First-principles data

Task: estimate the ωB97M-V//r²SCAN+rVV10 result for the reaction Si2Cl6 → SiCl3* + SiCl3* (dissociative adsorption; SiCl3 = trichlorosilyl) on pristine wurtzite ZnO(10-10) (in-plane supercell area 1.34 nm²) (remark: not checked against measurements).
Answer: E_ads of the unreacted molecule (negative = bound) -2.41 eV and energy change on going from the separated reactants to the product -3.22 eV

Q: What does r²SCAN+rVV10//rev-vdW-DF2 give for PF2* dissociation to PF* + F* on the CoSi2(110) surface exposing both Co and Si (remark: the same calculation in rev-vdW-DF2 missed its lab check)?
A: The energy barrier for the surface reaction from the adsorbed initial state is 0.73 eV.

Q: What does TASK on r²SCAN geometries give for cubic SrTiO3 (Pm-3m) doped with Ce on 6.25% of the Sr sites (1.0×10²¹ cm⁻³) (neutral dopants in a periodic supercell, undoped r2SCAN lattice parameters, without SOC) (remark: not checked against measurements; forms that distort the whole host were lower)?
A: The fraction of the conduction band edge state on cerium is 0.2 % and the minority-spin CBM minus majority-spin CBM is 0.000 eV.

Task: estimate the PBEsol on HSE06 geometries result for an aluminum monovacancy adjacent to a substitutional germanium impurity at the aluminum site in AlN (charge -1, spin 1/2, about Cs symmetry, nucleus: Al with 4 N at 1.87 to 1.93 Å, 1.87 Å from the atom with the most spin, mean of 2 alike).
Answer: ²⁷Al quadrupolar coupling constant 6.57 MHz and ∫(ρ↑ − ρ↓) dV over the atom's Voronoi cell -0.001 electrons

Q: What does ωB97M-V//ωB97X-D3(BJ) give for the gas-phase dissociative ionization e⁻ + Zr(OMe)4(SMe2) → Zr(OMe)4 + Me2S⁺ + 2 e⁻ (remark: not checked against measurements)?
A: The E_th (thermochemical, 0 K) is 8.95 eV.

Task: estimate the DFT-LDA result for an AbbA CbA SnSSe/GaSe bilayer, SnSSe on top with its S plane facing GaSe, then Sn, then Se (atomic planes listed from the bottom, A/B/C for anions, layers strained to share one in-plane unit cell) (remark: not checked against measurements).
Answer: calculated energy gap 0.4 eV

Task: estimate the HSE06 on r²SCAN geometries result for an In atom (bonded to 4 O; to 5 O without the defect; 3.43 Å from the defect) at interstitial H (charge +1; as a hydroxyl; nearest metals Ga at 2.4 Å, In at 2.5 Å, Ga at 2.5 Å, Ga at 2.8 Å and Ga at 3.0 Å) in amorphous 2:3:1 indium-gallium-zinc oxide (remark: such values missed their lab check, which had only other elements; a learned potential made the glass; includes a lasting rearrangement of the glass; the sign means little, as η is near 1).
Answer: ¹¹⁵In NQCC (C_Q) 161 MHz

Task: estimate the PW6B95-D3(BJ)//ωB97X-D3(BJ) result for the gas-phase ligand-exchange reaction NbBr5 + SiH2I2 → NbBr4I + SiH2BrI (remark: not checked against measurements).
Answer: activation enthalpy at 298 K relative to the separated reactants on the singlet surface 47.1 kJ/mol

Q: What does HSE06 ΔSCF on r²SCAN+rVV10 geometries give for a surface Y atom (bonded to 5 O; 1.6 Å below the adsorbate-free surface's top heavy atom; one of 2 alike) beside the adsorbed product of the step O-H* + AlMe3 → O-AlMe2* + CH4 on (111) facet of Y2O3 in the bixbyite structure, hydroxylated to 3.1 bridging OH per nm² (coverage 0.52 × 10¹⁴ cm⁻²) (remark: its lab check passed, but had no case like this; its calibration, in a metal, may not carry over; the product may have lower forms; less sure for a transition metal in a compound)?
A: The Y 3d5/2 BE (vs. E_vac of the adsorbate-free surface, one-point calibration to experiment) is 160.26 eV.

Task: estimate the r²SCAN on HSE06 geometries result for interstitial hydrogen adjacent to a substitutional silicon impurity at the indium site in InP (charge +1, spin 1/2, about C3v symmetry, nucleus: P with 1 Si at 2.27 Å and 3 In at 2.60 to 2.64 Å, 4.43 Å from the atom with the most spin, mean of 3 alike) (remark: this charge is never the stable one).
Answer: ∫(ρ↑ − ρ↓) dV over the atom's Voronoi cell 0.035 electrons

Task: estimate the transition-state theory with Eckart tunneling on PBE0-D3(BJ)//ωB97X-D3(BJ) result for the reaction of Ga(CH3)(OH)2 with H2O to form Ga(OH)3 and CH4 in the gas phase (remark: the same calculation in ωB97M-V missed its lab check on rates).
Answer: log10 of the high-pressure-limit rate constant (cm³ molecule⁻¹ s⁻¹) at 100 °C -22.2, log10 of the high-pressure-limit rate constant (cm³ molecule⁻¹ s⁻¹) at 200 °C -20.4, log10 of the high-pressure-limit rate constant (cm³ molecule⁻¹ s⁻¹) at 300 °C -19.2 and log10 of the high-pressure-limit rate constant (cm³ molecule⁻¹ s⁻¹) at 400 °C -18.3

Q: What does HSE06-D3(BJ)//r²SCAN+rVV10 with a ωB97M-V cluster correction give for the reaction N2H4 → NHNH2* + H* (dissociative adsorption) on clean α-quartz SiO2(0001) terminated with Si–O–Si bridges (A_cell = 1.44 nm²) (remark: not checked against measurements)?
A: The binding energy of the reactant to the surface (negative if bound) is -0.36 eV.